| Crystal | Symmetry | Case | Method | Volume [Å³ per atom] |
|---|---|---|---|---|
| tetragonal CuRuW | I4mm | biaxially strained by +1% in the (110) plane | PBEsol | 14 |